Crystal & Symmetry & Theory & Intraband plasma frequency [eV] & rms electron group velocity at E_F [×10⁵ m/s] & ρ_0λ product [×10⁻¹⁶ Ω m²] & Lowest Drude plasma frequency [eV] & Maximum Drude plasma frequency [eV] & Product of resistivity and electron mean free path along the most favourable axis [×10⁻¹⁶ Ω m²] \\
\hline
Y3SbSe2 & P-3m1 & r²SCAN+rVV10 & 4.18 & 6.39 & 19.2 & 3.72 & 4.39 & 17.3 \\